Within MS0, rhombohedral KSbSe2 (space group R-3m, No. 166) is found to have a formation energy of -0.71 eV/atom.
ZrNiCuAl (space group F-43m) was studied in MACE-MPA-0 (machine-learned potential), where its formation energy equals -0.48 eV/atom.
Within r2SCAN, chalcopyrite zinc tin diarsenide (space group I-42d, No. 122) is found to have a formation energy of -0.27 eV/atom. In experiments on it, the formation enthalpy is -58.6 kJ/mol.
cubic AuNi2Sn (space group Fm-3m, No. 225) was studied in AM05, where its formation energy equals -0.17 eV/atom.
Au4S4IBr3 (space group P1) was studied in r2SCAN+D3(BJ), where its formation energy equals -0.23 eV/atom.
Within mBEEF, rhombohedral MoO6W (space group R3m, No. 160) is found to have a formation energy of -2.20 eV/atom.
Within LDA, cubic AgMg2Y (space group F-43m, No. 216) is found to have a formation energy of -0.22 eV/atom.
Within PBEsol, rhombohedral CSc5 (space group R-3m, No. 166) is found to have a formation energy of -0.21 eV/atom.
Within vdW-DF, tetragonal AlCaIn5 (space group P4/mmm, No. 123) (remark: doubtful: it includes the strain energy of another functional's geometry) is found to have a formation energy of -0.11 eV/atom.
trigonal BaSn2Te3 (space group P-3m1, No. 164) was studied in PET-OMAD-S (machine-learned potential), where its formation energy equals -0.73 eV/atom.
trigonal AsP3 (space group P-3m1, No. 164) was studied in HSE06+D3(BJ) (remark: doubtful: it relaxed to a cell whose proportions differ from the given one's by over 8%), where its formation energy equals 0.08 eV/atom.
Within PET-OMAD-S (machine-learned potential), Pb3Hg3Se5Te (space group P3m1) is found to have a formation energy of -0.22 eV/atom.